{"formula": "Y3NbO7", "sg": "#62", "xc": "LDA", "directional harmonic mean hole mass ⟨1/mh*⟩⁻¹ [m_0]": 2.839}
{"formula": "BiMoN3", "sg": "#40", "case": "[100] axis strained uniaxially by -1%", "xc": "GGA-PBEsol", "directional harmonic mean hole mass ⟨1/mh*⟩⁻¹ [m_0]": 0.434, "total energy per atom referenced to zero strain [meV per atom]": 0.995, "uniaxial stress (+ tensile, − compressive) [GPa]": -2.026}
{"formula": "Ca2GeO4", "sg": "#40", "xc": "GGA-PBEsol", "directional harmonic mean hole mass ⟨1/mh*⟩⁻¹ [m_0]": 1.208}
{"formula": "C7H3F2N", "sg": "#11", "xc": "LDA", "remark": "doubtful", "directional harmonic mean hole mass ⟨1/mh*⟩⁻¹ [m_0]": 3.113}
{"formula": "ordered PbMgS0.5Se1.5", "sg": "#99", "case": "P = 4.5 GPa", "xc": "mTASK", "directional harmonic mean hole mass ⟨1/mh*⟩⁻¹ [m_0]": 0.275}
{"formula": "MgBi2O4", "sg": "#12", "case": "P = 4.5 GPa", "xc": "GAM", "directional harmonic mean hole mass ⟨1/mh*⟩⁻¹ [m_0]": 0.924}
{"formula": "Bi2WO6", "sg": "#41", "xc": "GGA-PBEsol", "directional harmonic mean hole mass ⟨1/mh*⟩⁻¹ [m_0]": 4.248}
{"formula": "chalcopyrite AgAlTe2", "xc": "mBJ", "directional harmonic mean hole mass ⟨1/mh*⟩⁻¹ [m_0]": 0.458}